| compound | space group | theory | result |
|---|---|---|---|
| La2In2N3F3 | Pm | PBEsol | heat of formation -1.74 eV per atom |
| AlB2-type CaSi2 | - | PBE | density of electronic states g(E) within roughly 0.2 eV on either side of the Fermi level 0.546 states/eV per atom; elastic stiffness c11 57.55 GPa; elastic stiffness c12 107.2 GPa; elastic stiffness c13 29.06 GPa; elastic stiffness c33 83.63 GPa; elastic stiffness c44 36.39 GPa |
| LiCuInGaO4 | P3m1 | SevenNet-0 (machine-learned potential) | heat of formation -1.45 eV per atom |
| trigonal CdZn3S4 | P3m1 | PBE | frequency of the lowest Γ-point optical mode (negative values denote imaginary frequencies) 42.70 1/cm; ⟨ε∞⟩ 5.973 |